First-principles data

- Pb2Cd2S3Te (space group Cm), (010) surface, 10.2 Å film: r²SCAN (remark: doubtful: the cells may differ in a second way, such as a distortion that only some of them made, so their differences needn't come from the stated change) surface energy 0.3 J/m²
- Sc2TeS(11-20) surface (space group R3m), t_film = 3.8 Å: GGA-PBEsol surface energy 0.9 J/m²
- Ca2Mg5Y(100) surface (space group I4/mmm), t_film = 5.3 Å: LDA (remark: doubtful: it includes the strain energy of another functional's geometry) surface energy 0.8 J/m²
- HfPdGa2 (space group Pnma), (100) surface, 6.5 Å film: r2SCAN+SOC (remark: doubtful: it includes the strain energy of another functional's geometry) surface energy 1.7 J/m²
- Zr3Ti3GeSi2(10-10) surface (space group P-62m), t_film = 12.2 Å: HSE06 (remark: doubtful: it includes the strain energy of another functional's geometry) surface energy 2.5 J/m²
- ScPd7Ga2(100) surface (space group I4/mmm), t_film = 6.0 Å: vdW-DF (remark: doubtful: it includes the strain energy of another functional's geometry) surface energy 1.3 J/m²
- CoPSe(001) surface (space group P213), t_film = 8.3 Å: GGA-PBEsol surface energy 1.3 J/m²
- RuRh4Pt4(100) surface (space group I4/mmm), t_film = 4.1 Å: HSE06 (remark: doubtful: it includes the strain energy of another functional's geometry) surface energy 2.3 J/m²
- Sr3InAlSi2 (space group Imm2), (010) surface, 9.5 Å film: r²SCAN surface energy 0.9 J/m²
- La3Au2Ag3(10-10) surface (space group P-62m), t_film = 19.3 Å: optPBE-vdW (remark: doubtful: it includes the strain energy of another functional's geometry) surface energy 1.1 J/m²
- Cd3ZnS3Te(010) surface (space group Cm), t_film = 4.1 Å: r²SCAN surface energy 0.3 J/m²
- Na2SrO2 (space group P-3m1), (11-20) surface, 5.6 Å film: GGA-PBEsol surface energy 0.9 J/m²